Simulation summary

[ωB97M-V//ωB97X-D3(BJ)] gaseous AgCl(CNMe), name: chloro(methyl isocyanide)silver: ΔE_relax (cation, neutral geometry → cation geometry) = -0.06 eV
[ωB97M-V//ωB97X-D3(BJ)] gaseous GePhCl3, name: trichloro(phenyl)germane: ΔE_relax (cation, neutral geometry → cation geometry) = -0.23 eV
[ωB97M-V//ωB97X-D3(BJ)] gaseous NFCl, name: chlorofluoronitrogen: ΔE_relax (cation, neutral geometry → cation geometry) = -0.34 eV
[ωB97M-V//ωB97X-D3(BJ)] gaseous MoCp2H2, name: bis(cyclopentadienyl)dihydridomolybdenum: ΔE_relax (cation, neutral geometry → cation geometry) = -0.19 eV
[ωB97M-V//ωB97X-D3(BJ)] gaseous BMe(NEtMe), name: (ethylmethylamido)(methyl)boron: ΔE_relax (cation, neutral geometry → cation geometry) = -1.38 eV
[ωB97M-V//ωB97X-D3(BJ)] gaseous AlH(OSiH3), name: hydrido(siloxo)aluminium: ΔE_relax (cation, neutral geometry → cation geometry) = -0.99 eV, change in anion energy upon geometry optimization from the neutral structure = -0.41 eV
[ωB97M-V//ωB97X-D3(BJ)] gaseous Li(dmae), name: (2-dimethylaminoethoxo)lithium: ΔE_relax (cation, neutral geometry → cation geometry) = -0.34 eV
[ωB97M-V//ωB97X-D3(BJ)] gaseous Y(OH)3, name: trihydroxoyttrium: ΔE_relax (cation, neutral geometry → cation geometry) = -0.86 eV